{"formula": "silanol-terminated alpha-cristobalite SiO2 (101) surface, 4.9 OH nm⁻², all single silanols", "case": "etch step (*NH)2(*O)SiF + HF(g) + HF(g) → (*NH)(*O)SiF2···*NH2 + HF(g) (HF adding across the Si-N back bond, with a second HF as the proton's relay; NH in place of two of the site's O neighbours), lateral cell area of 1.63 nm²", "xc": "RPBE//r2SCAN+rVV10", "remark": "not checked against measurements; a better way to the gas may need less", "desorption energy of the gaseous product [eV]": 0.36}